According to PBEsol, a neutral carbon interstitial defect (C_{i}) in Rh7Mo [#225] (32-atom cell, Rh-rich) has a formation energy of 1.02 eV. According to r2SCAN, a (101)-oriented surface of ThCr2Si2-type Ru2BaAs2 (7.8 Å film) has an electron work function of 4.15 eV. According to PBEsol, neutral antisite tellurium on the lead sublattice (TePb) (site 1 of 4) in Pb8S4Se3Te [#2] (32-atom cell, from the pure elements) has a formation energy of 1.90 eV. According to optB88-vdW, neutral antisite magnesium on the aluminum sublattice (MgAl) in Al4MgCa [#216] (48-atom cell, from the pure elements) (remark: doubtful: it includes the strain energy of another functional's geometry) has a formation energy of 0.21 eV.